| Crystal | Space group | Functional | Result |
|---|---|---|---|
| Sn3AsTeSe | P21/m | r2SCAN+rVV10 | occupied Se 4p band centre relative to E_F -3.51 eV |
| Pu3MnNa4S8 | R-3m | r2SCAN | occupied S 3p band centre relative to E_F -2.89 eV |